crystal  case  functional  mean bond length from V to the ligand's carboxyl O [Å]  mean bond length from V to oxo [Å]  mean bond length from V to water [Å]  number of hydrogen bonds donated to the outer waters  number of hydrogen bonds accepted from the outer waters
aqueous [VO2(C2H4O2)(H2O)3]⁺  octahedral, singlet, ligand bound by 1 carboxyl O, protonated at carboxyl O; ligand, in any protonation state: acetate  B3LYP-D4/C-PCM with 12 explicit outer waters  2.583  1.620  2.028  6  3